Calculated properties

Task: estimate the PBEsol on HSE06 geometries result for the titanium-carbon pair (Ti(Si)–C(Si)) in beta-silicon nitride (#176) (charge -1, spin 1/2, about Cs symmetry, nucleus: Si with 4 N at 1.67 to 1.75 Å, 3.01 Å from the atom with the most spin, mean of 2 alike).
Answer: N↑ − N↓ in the atom's Voronoi cell 0.007 electrons